Formula, Symmetry, Method, Result
cubic intermetallic Sr₇Ca, "Fm-3m, no. 225", r²SCAN, interband ε_2 at 0.5 eV 43; interband ε_2 at 0.75 eV 32; interband ε_2 at 1 eV 21; interband ε_2 at 1.25 eV 17; interband ε_2 at 1.5 eV 12; interband ε_2 at 2 eV 5.1
tetragonal Ag₂AuSiTe₄, "I-42m, no. 121", r2SCAN+rVV10, interband ε_2 at 0.5 eV 16; interband ε_2 at 0.75 eV 13; interband ε_2 at 1 eV 5.2; interband ε_2 at 1.25 eV 3.1; interband ε_2 at 1.5 eV 2.0; interband ε_2 at 2 eV 6.2
tetragonal SrCaRh₂Si₂ (strontium calcium rhodium silicide), "P4mm, no. 99", r²SCAN, interband ε_2 at 0.5 eV 23; interband ε_2 at 0.75 eV 23; interband ε_2 at 1 eV 21; interband ε_2 at 1.25 eV 16; interband ε_2 at 1.5 eV 15; interband ε_2 at 2 eV 12
Ir2PdAl8, Immm, r²SCAN, interband ε_2 at 0.5 eV 33; interband ε_2 at 0.75 eV 27; interband ε_2 at 1 eV 23; interband ε_2 at 1.25 eV 28; interband ε_2 at 1.5 eV 27; interband ε_2 at 2 eV 23
orthorhombic intermetallic TaVNiPt, "Pmmm, no. 47", r²SCAN, interband ε_2 at 0.5 eV 44; interband ε_2 at 0.75 eV 45; interband ε_2 at 1 eV 42; interband ε_2 at 1.25 eV 45; interband ε_2 at 1.5 eV 35; interband ε_2 at 2 eV 28
tetragonal intermetallic MoPt₆Al, "P4/mmm, no. 123", r²SCAN, interband ε_2 at 0.5 eV 63; interband ε_2 at 0.75 eV 51; interband ε_2 at 1 eV 34; interband ε_2 at 1.25 eV 34; interband ε_2 at 1.5 eV 39; interband ε_2 at 2 eV 38
monoclinic intermetallic CaY₂Cu₄Ga₂, "C2/m, no. 12", r²SCAN, interband ε_2 at 3 eV 5.4; interband ε_2 at 5 eV 6.8
hexagonal intermetallic TiRhIn, "P-62m, no. 189", r²SCAN, interband ε_2 at 3 eV 17; interband ε_2 at 5 eV 7.4